Relaxed structures from a DFT study of Ni on Ga's site at the As core of the Frank partial of vacancy type in GaAs (F-43m)

They can include metastable forms and reference structures, such as a clean host or a free molecule. Learned potentials proposed many of the starting structures, and made any amorphous part.

The defect in the dipole's cell (As308Ga307Ni, charge -1), relaxed in r2SCAN:
616
Lattice="21.3215 -21.2769 -1.8854 20.0624 21.2769 1.9412 0 0 16.0337" pbc="T T T"
Ga 26.288 -11.039 0.029
As 26.293 -8.581 0.032
Ga 28.542 -7.617 0.006
As 33.073 -7.463 0.026
Ga 35.276 -6.268 0.047
As 28.517 -5.207 0.02
Ga 24.01 -4.543 0.039
As 7.919 -4.163 0.047
Ga 30.56 -3.881 0.031
As 35.282 -3.739 0.047
Ga 10.284 -3.604 -0.017
Ga 3.363 -2.952 0.033
As 24.103 -2.109 0.034
Ga 29.544 -1.699 0.032
Ga 26.364 -1.223 0.019
As 3.497 -0.468 0.048
As 19.101 -18.343 0.094
Ga 21.488 -17.58 0.096
As 21.58 -15.117 0.075
Ga 23.938 -14.337 0.061
Ga 16.943 -14.099 0.08
As 23.968 -11.874 0.051
As 16.999 -11.635 0.075
Ga 19.346 -10.948 0.068
Ga 12.427 -10.39 0.08
As 19.381 -8.5 0.065
As 12.445 -7.938 0.091
Ga 21.702 -7.753 0.053
Ga 14.819 -7.4 0.076
Ga 7.869 -6.629 0.053
As 21.711 -5.309 0.052
As 14.86 -4.981 0.094
Ga 17.195 -4.333 0.075
Ga 37.641 -2.854 0.055
As 17.22 -1.917 0.06
Ga 19.533 -1.179 0.052
Ga 12.708 -0.638 0.05
As 37.709 -0.356 0.05
As 12.591 1.708 0.853
Ga 9.48 7.553 1.776
As 7.357 6.184 1.937
As 14.091 7.641 1.911
As 9.537 10.015 1.87
As 16.308 11.019 1.943
Ga 11.688 11.322 1.902
Ga 27.46 -14.291 2.034
As 27.474 -11.788 2.039
Ga 29.692 -10.632 2.01
As 29.765 -8.166 2.028
Ga 25.152 -7.765 2.039
Ga 31.898 -6.792 2.036
As 25.155 -5.314 2.039
Ga 27.414 -4.388 2.024
As 31.893 -4.28 2.036
As 4.506 -3.833 2.04
Ga 6.896 -3.164 2.047
Ga 34.057 -2.94 2.046
As 20.68 -2.017 2.046
As 27.731 -1.955 2.027
Ga 22.986 -1.248 2.038
As 7.156 -0.65 2.044
As 34.063 -0.307 2.041
Ga 4.806 0.317 2.033
Ga 31.87 0.995 2.029
As 22.977 1.18 2.034
Ga 25.285 1.955 2.026
Ga 18.509 2.086 2.05
As 4.963 2.819 2.011
As 32.151 3.479 2.021
Ga 7.372 3.607 2.017
Ga 34.536 4.035 2.025
As 25.292 4.362 2.016
As 18.528 4.518 2.028
Ga 27.638 4.932 2.016
Ga 20.814 5.3 2.016
As 34.647 6.522 2.015
As 27.719 7.366 2.003
As 20.841 7.741 1.986
Ga 30.098 7.872 2.009
Ga 23.154 8.482 1.993
Ga 16.334 8.575 1.953
As 30.121 10.329 2.002
As 23.187 10.926 1.981
Ga 25.526 11.612 1.991
Ga 18.613 11.863 1.96
As 25.565 14.058 1.982
As 18.641 14.32 1.953
Ga 20.982 15.106 1.966
As 21.051 17.565 1.96
As 22.676 -18.407 2.105
Ga 17.932 -17.489 2.097
As 25.117 -15.147 2.068
As 18.058 -15.01 2.085
Ga 20.421 -14.277 2.08
As 20.478 -11.815 2.071
As 13.544 -11.33 2.075
Ga 22.814 -11.044 2.058
Ga 15.9 -10.719 2.084
As 22.843 -8.586 2.054
As 15.927 -8.275 2.089
As 8.962 -7.561 2.063
Ga 18.271 -7.625 2.071
Ga 11.314 -6.958 2.073
As 18.302 -5.19 2.075
As 11.33 -4.481 2.083
Ga 20.611 -4.454 2.059
Ga 13.74 -4.115 2.083
As 13.713 -1.722 2.063
Ga 16.084 -1.087 2.065
Ga 38.95 0.453 2.054
As 16.246 1.308 2.074
Ga 13.992 5.244 2.101
As 11.569 4.726 2.502
As 12.738 1.489 3.368
As 10.852 6.865 3.654
Ga 12.895 8.267 3.892
As 12.892 10.703 3.915
Ga 15.131 11.765 3.946
As 15.151 14.245 3.94
As 17.505 17.597 3.948
Ga 26.277 -11.039 4.043
As 26.285 -8.579 4.045
Ga 28.52 -7.586 4.025
As 33.079 -7.476 4.039
As 28.504 -5.186 4.036
Ga 24.016 -4.544 4.046
Ga 30.558 -3.879 4.038
As 35.283 -3.74 4.048
Ga 3.357 -2.958 4.037
As 24.104 -2.109 4.043
Ga 29.542 -1.697 4.018
Ga 19.559 -1.169 4.047
Ga 26.367 -1.227 4.039
As 3.497 -0.474 4.012
Ga 1.16 0.396 4.003
As 30.529 0.503 4.038
Ga 35.356 0.515 4.038
As 26.391 1.154 4.041
Ga 21.851 2.017 4.042
Ga 15.033 2.102 4.013
As 8.548 2.611 4.042
As 35.612 3.049 4.034
Ga 3.747 3.651 3.998
As 28.729 4.122 4.04
As 21.907 4.452 4.028
Ga 31.117 4.485 4.037
Ga 24.213 5.194 4.038
Ga 17.425 5.34 4.032
As 31.205 6.943 4.019
Ga 33.57 7.488 4.022
As 24.267 7.624 3.998
As 17.436 7.775 3.978
Ga 26.606 8.281 3.987
Ga 19.731 8.583 3.992
As 26.64 10.715 3.989
As 19.748 11.033 3.972
Ga 29.015 11.258 4.005
Ga 22.074 11.798 3.983
As 22.121 14.254 3.974
Ga 24.475 14.972 3.988
Ga 17.469 15.127 3.955
Ga 19.876 18.399 3.96
As 19.968 20.876 3.953
As 19.102 -18.344 4.104
Ga 21.49 -17.584 4.109
As 21.579 -15.12 4.087
Ga 23.936 -14.342 4.076
Ga 16.941 -14.104 4.089
As 23.962 -11.876 4.064
As 16.999 -11.639 4.087
Ga 19.347 -10.951 4.076
Ga 12.436 -10.384 4.067
As 19.383 -8.503 4.073
As 12.451 -7.933 4.056
Ga 21.705 -7.755 4.06
Ga 14.817 -7.368 4.096
Ga 7.862 -6.63 4.068
Ga 35.278 -6.27 4.055
As 21.717 -5.31 4.06
As 14.844 -4.935 4.11
Ga 17.193 -4.327 4.078
As 7.905 -4.16 4.077
Ga 37.641 -2.853 4.064
As 17.25 -1.909 4.053
Ga 12.715 -0.795 4.126
As 37.707 -0.355 4.056
As 19.555 1.262 4.081
As 15.166 4.497 4.066
Ga 10.277 -3.641 4.186
Ga 8.247 0.107 4.159
Ga 11.023 3.088 4.225
As 10.357 -1.222 4.818
Ga 28.606 1.832 4.797
Ga 9.566 7.316 5.782
As 9.601 9.868 5.83
As 7.348 6.146 5.899
As 13.997 7.53 5.928
Ga 11.689 11.3 5.92
Ga 27.494 -14.31 6.045
As 27.489 -11.803 6.034
Ga 29.721 -10.675 5.957
As 29.778 -8.194 6.003
Ga 31.895 -6.789 6.035
Ga 27.412 -4.379 6.043
As 31.892 -4.273 6.043
As 27.746 -1.949 6.041
Ga 22.977 -1.258 6.047
As 34.122 -0.336 6.05
Ga 4.669 0.337 6.039
Ga 31.929 0.876 6.04
As 22.935 1.17 6.047
Ga 25.213 1.915 6.037
As 4.95 2.821 6.001
As 32.147 3.417 6.031
Ga 7.377 3.597 6.018
Ga 34.521 4.026 6.036
As 25.336 4.345 6.025
Ga 13.894 5.084 6.046
Ga 27.665 5.067 6.023
Ga 20.801 5.291 6.034
As 34.644 6.515 6.03
As 27.706 7.464 6.012
As 20.854 7.734 5.993
Ga 30.102 7.892 6.018
Ga 16.251 8.515 5.972
Ga 23.164 8.483 6.001
As 30.131 10.343 6.013
As 23.188 10.924 5.989
As 16.284 10.979 5.957
Ga 25.531 11.59 5.999
Ga 18.592 11.843 5.972
As 25.564 14.043 5.995
As 18.629 14.306 5.963
Ga 20.972 15.097 5.975
As 21.045 17.559 5.967
As 22.688 -18.406 6.116
Ga 17.931 -17.49 6.105
As 25.135 -15.148 6.075
As 18.057 -15.01 6.094
Ga 20.418 -14.277 6.089
As 20.477 -11.814 6.081
As 13.535 -11.306 6.086
Ga 22.812 -11.042 6.068
Ga 15.895 -10.716 6.09
As 22.842 -8.584 6.065
As 15.923 -8.27 6.096
Ga 25.15 -7.76 6.05
As 8.976 -7.564 6.072
Ga 18.27 -7.627 6.077
Ga 11.363 -7.08 6.088
As 25.154 -5.309 6.052
As 18.298 -5.195 6.076
As 11.417 -4.655 6.099
Ga 20.608 -4.459 6.064
Ga 13.757 -4.01 6.118
As 4.476 -3.846 6.05
Ga 6.846 -3.163 6.08
Ga 34.072 -2.954 6.053
As 20.671 -2.025 6.056
As 13.858 -1.571 6.141
Ga 16.206 -1.039 6.072
As 6.928 -0.634 6.1
Ga 38.958 0.451 6.063
As 16.049 1.363 6.121
Ga 18.379 2.103 6.07
As 18.503 4.531 6.057
As 12.105 3.453 6.343
As 10.404 -1.173 7.345
Ga 28.607 1.835 7.272
As 10.709 6.846 7.839
Ga 12.829 8.187 7.93
As 12.877 10.653 7.932
Ga 26.289 -11.039 8.044
As 26.293 -8.581 8.048
Ga 28.542 -7.615 8.021
As 33.073 -7.461 8.046
As 28.516 -5.206 8.036
Ga 30.559 -3.88 8.048
Ga 10.296 -3.594 8.002
Ga 26.364 -1.222 8.036
Ga 8.346 0.201 7.979
Ga 1.166 0.397 8.042
As 30.527 0.504 8.038
As 26.394 1.159 8.031
As 8.58 2.818 8.046
As 35.612 3.046 8.04
Ga 3.766 3.652 8.006
As 28.73 4.13 8.011
As 21.915 4.451 8.035
Ga 31.119 4.489 8.019
Ga 24.218 5.194 8.012
As 31.207 6.948 8.022
Ga 33.568 7.504 8.029
As 24.266 7.625 8.012
As 17.442 7.773 7.974
Ga 26.605 8.28 8.034
Ga 19.735 8.58 7.987
As 26.638 10.713 8.015
As 19.748 11.029 7.978
Ga 29.011 11.259 8.016
Ga 15.111 11.749 7.955
Ga 22.072 11.794 7.991
As 15.145 14.238 7.951
As 22.114 14.248 7.983
Ga 24.464 14.963 7.993
Ga 17.465 15.124 7.965
As 17.507 17.597 7.958
Ga 19.882 18.401 7.971
As 19.993 20.879 7.964
As 19.102 -18.343 8.11
Ga 21.49 -17.58 8.113
As 21.581 -15.117 8.091
Ga 23.94 -14.338 8.077
Ga 16.943 -14.098 8.097
As 23.969 -11.874 8.067
As 17 -11.633 8.093
Ga 19.347 -10.947 8.085
Ga 12.432 -10.383 8.104
As 19.382 -8.498 8.082
As 12.451 -7.927 8.121
Ga 21.702 -7.752 8.07
Ga 14.816 -7.353 8.098
Ga 7.875 -6.62 8.073
Ga 35.276 -6.267 8.066
As 21.712 -5.308 8.069
As 14.849 -4.916 8.119
Ga 24.011 -4.542 8.056
Ga 17.201 -4.327 8.08
As 7.93 -4.154 8.068
As 35.282 -3.738 8.066
Ga 3.367 -2.952 8.059
Ga 37.64 -2.853 8.073
As 24.103 -2.107 8.052
As 17.269 -1.913 8.078
Ga 29.542 -1.698 8.054
Ga 19.571 -1.172 8.072
Ga 12.744 -0.609 8.142
As 3.504 -0.468 8.072
As 37.708 -0.356 8.069
Ga 35.357 0.514 8.062
As 19.552 1.259 8.052
Ga 21.849 2.017 8.053
Ga 10.732 4.326 8.144
As 15.102 4.509 8.089
Ga 17.375 5.34 8.064
Ga 14.94 2.102 8.225
As 12.568 1.737 8.839
Ga 9.482 7.553 9.802
As 14.089 7.633 9.934
As 9.538 10.016 9.892
Ga 11.688 11.324 9.925
Ga 29.689 -10.627 10.028
As 29.764 -8.163 10.045
Ga 27.413 -4.387 10.041
As 27.73 -1.955 10.044
Ga 4.835 0.32 10.049
Ga 31.871 0.996 10.046
Ga 25.288 1.957 10.046
As 4.963 2.823 10.026
As 32.152 3.481 10.038
Ga 7.368 3.614 10.034
Ga 34.537 4.035 10.042
As 25.296 4.365 10.037
As 18.526 4.521 10.048
Ga 27.641 4.936 10.036
Ga 20.813 5.303 10.037
As 7.357 6.188 9.951
As 34.648 6.523 10.034
As 27.723 7.37 10.023
As 20.841 7.742 10.005
Ga 30.101 7.879 10.029
Ga 23.155 8.485 10.012
Ga 16.33 8.568 9.975
As 30.126 10.338 10.024
As 23.189 10.928 9.999
As 16.307 11.014 9.964
Ga 25.529 11.616 10.009
Ga 18.611 11.86 9.98
As 25.571 14.063 10.001
As 18.641 14.318 9.973
Ga 20.982 15.105 9.987
As 21.053 17.565 9.981
As 22.677 -18.407 10.121
Ga 17.934 -17.49 10.113
As 25.116 -15.146 10.084
As 18.06 -15.011 10.101
Ga 20.422 -14.277 10.097
Ga 27.459 -14.289 10.05
As 20.479 -11.814 10.087
As 27.473 -11.786 10.055
As 13.546 -11.326 10.095
Ga 22.815 -11.044 10.074
Ga 15.899 -10.708 10.095
As 22.843 -8.586 10.071
As 15.925 -8.26 10.1
Ga 25.152 -7.765 10.055
Ga 18.272 -7.617 10.087
As 8.979 -7.532 10.085
Ga 11.329 -6.912 10.096
Ga 31.896 -6.788 10.053
As 25.154 -5.314 10.056
As 18.297 -5.183 10.091
Ga 20.608 -4.452 10.075
As 11.364 -4.423 10.104
As 31.891 -4.276 10.054
Ga 13.765 -3.994 10.136
As 4.528 -3.823 10.061
Ga 6.925 -3.136 10.077
Ga 34.056 -2.938 10.063
As 20.688 -2.016 10.074
Ga 22.992 -1.248 10.061
Ga 16.113 -1.084 10.064
As 7.203 -0.629 10.075
As 34.063 -0.306 10.058
Ga 38.952 0.453 10.071
As 22.982 1.181 10.057
As 16.232 1.308 10.107
Ga 18.494 2.095 10.078
Ga 13.985 5.234 10.12
As 13.738 -1.584 10.227
As 11.572 4.699 10.527
As 12.561 1.266 11.296
As 10.851 6.847 11.677
Ga 12.889 8.257 11.914
As 12.891 10.696 11.935
Ga 28.518 -7.584 12.042
Ga 29.541 -1.696 12.028
As 3.509 -0.471 12.025
Ga 1.169 0.396 12.017
Ga 14.882 1.966 12.025
Ga 3.748 3.652 12.015
As 21.907 4.453 12.047
Ga 17.377 5.288 12.048
As 31.208 6.945 12.037
Ga 33.572 7.491 12.04
As 24.272 7.63 12.016
As 17.417 7.737 11.996
Ga 26.611 8.292 12.006
Ga 19.715 8.565 12.01
As 26.65 10.728 12.007
As 19.744 11.02 11.99
Ga 29.024 11.281 12.025
Ga 15.129 11.761 11.965
Ga 22.072 11.795 12.001
As 15.15 14.242 11.958
As 22.128 14.254 11.993
Ga 24.484 14.982 12.008
Ga 17.468 15.126 11.973
As 17.506 17.596 11.966
Ga 19.876 18.398 11.978
As 19.97 20.876 11.971
As 19.103 -18.344 12.121
Ga 21.491 -17.584 12.126
As 21.579 -15.12 12.104
Ga 23.936 -14.341 12.093
Ga 16.942 -14.103 12.102
As 23.961 -11.876 12.081
As 17 -11.638 12.096
Ga 26.276 -11.039 12.061
Ga 19.347 -10.948 12.092
Ga 12.436 -10.373 12.083
As 26.284 -8.579 12.062
As 19.382 -8.499 12.089
As 12.452 -7.919 12.071
Ga 21.704 -7.754 12.077
As 33.078 -7.475 12.055
Ga 14.818 -7.353 12.107
Ga 7.903 -6.563 12.089
Ga 35.277 -6.269 12.071
As 21.714 -5.309 12.077
As 28.503 -5.184 12.052
As 14.839 -4.925 12.136
Ga 24.014 -4.545 12.064
Ga 17.186 -4.319 12.096
As 7.996 -4.074 12.103
Ga 30.557 -3.877 12.055
As 35.282 -3.739 12.064
Ga 3.365 -2.954 12.052
Ga 37.64 -2.852 12.08
As 24.104 -2.11 12.066
As 17.243 -1.904 12.077
Ga 19.55 -1.172 12.072
Ga 26.367 -1.228 12.06
Ni 12.661 -0.833 12.126
As 37.707 -0.355 12.072
As 30.53 0.503 12.055
Ga 35.357 0.516 12.054
As 26.394 1.153 12.059
As 19.547 1.26 12.099
Ga 21.845 2.018 12.06
As 8.523 2.638 12.062
As 35.613 3.049 12.05
As 28.732 4.123 12.058
As 15.115 4.394 12.072
Ga 31.119 4.487 12.055
Ga 24.214 5.198 12.056
Ga 10.391 -3.471 12.206
Ga 8.325 0.126 12.208
Ga 11.012 3.007 12.209
Ga 28.608 1.832 12.814
As 10.536 -1.01 12.886
Ga 9.562 7.32 13.797
As 9.598 9.871 13.846
As 7.343 6.155 13.92
As 13.993 7.497 13.94
Ga 11.687 11.301 13.935
Ga 29.718 -10.672 13.972
As 29.776 -8.192 14.019
As 13.748 -1.605 14.024
As 4.946 2.824 14.02
As 32.149 3.417 14.047
Ga 7.366 3.611 14.035
As 25.337 4.345 14.041
Ga 27.666 5.068 14.04
Ga 20.786 5.285 14.047
As 34.645 6.514 14.046
As 27.708 7.466 14.029
As 20.853 7.731 14.009
Ga 30.104 7.896 14.034
Ga 16.243 8.5 13.987
Ga 23.166 8.49 14.016
As 30.133 10.349 14.029
As 23.201 10.936 14.006
As 16.282 10.967 13.972
Ga 25.548 11.617 14.015
Ga 18.59 11.837 13.988
As 25.599 14.078 14.012
As 18.63 14.302 13.979
Ga 20.974 15.097 13.991
As 21.05 17.56 13.983
As 22.686 -18.406 14.134
Ga 17.931 -17.489 14.121
As 25.133 -15.147 14.094
As 18.056 -15.009 14.11
Ga 20.417 -14.276 14.105
Ga 27.491 -14.308 14.066
As 20.476 -11.813 14.097
As 27.487 -11.801 14.054
As 13.535 -11.308 14.099
Ga 22.811 -11.041 14.085
Ga 15.897 -10.723 14.101
As 22.841 -8.584 14.082
As 15.925 -8.282 14.1
Ga 25.15 -7.761 14.068
As 8.976 -7.559 14.086
Ga 18.268 -7.624 14.095
Ga 11.356 -7.059 14.096
Ga 31.894 -6.787 14.051
As 25.154 -5.31 14.069
As 18.292 -5.192 14.096
As 11.421 -4.635 14.112
Ga 20.603 -4.46 14.082
Ga 27.412 -4.379 14.061
As 31.892 -4.272 14.059
As 4.489 -3.838 14.063
Ga 6.861 -3.139 14.094
Ga 34.072 -2.954 14.069
As 20.661 -2.027 14.08
As 27.747 -1.95 14.061
Ga 22.969 -1.259 14.068
Ga 16.1 -1.089 14.078
As 6.943 -0.619 14.116
As 34.123 -0.336 14.066
Ga 4.681 0.338 14.055
Ga 38.96 0.451 14.078
Ga 31.93 0.875 14.056
As 22.936 1.168 14.06
As 16.004 1.322 14.124
Ga 25.214 1.915 14.052
Ga 18.338 2.083 14.076
Ga 34.522 4.026 14.053
As 18.485 4.514 14.071
Ga 13.879 5.041 14.056
Ga 13.765 -4.011 14.168
As 12.092 3.397 14.349
Ga 28.608 1.834 15.288
As 10.362 -1.174 15.428
As 10.708 6.837 15.848
Ga 12.829 8.179 15.937
As 12.877 10.647 15.942
Ga 8.337 0.205 16.017
As 26.394 1.157 16.047
Ga 3.764 3.652 16.024
As 28.73 4.129 16.027
As 21.909 4.447 16.046
Ga 31.119 4.487 16.035
Ga 24.213 5.192 16.025
As 31.207 6.945 16.037
Ga 33.567 7.504 16.044
As 24.264 7.624 16.026
As 17.443 7.77 15.989
Ga 26.604 8.281 16.048
Ga 19.736 8.58 16.002
As 26.638 10.715 16.03
As 19.751 11.029 15.993
Ga 29.009 11.263 16.03
Ga 15.11 11.746 15.967
Ga 22.075 11.797 16.005
As 15.144 14.236 15.964
As 22.12 14.252 15.997
Ga 24.472 14.972 16.007
Ga 17.465 15.123 15.978
As 17.507 17.597 15.972
Ga 19.882 18.401 15.984
As 19.994 20.88 15.976
Ga 1.162 0.397 16.056
As 30.528 0.503 16.054
Ga 35.358 0.513 16.079
As 19.544 1.252 16.052
Ga 21.842 2.012 16.06
As 8.573 2.82 16.061
As 35.612 3.046 16.057
Ga 10.731 4.313 16.144
As 15.098 4.501 16.105
Ga 17.37 5.337 16.079
Ga 14.935 2.094 16.227
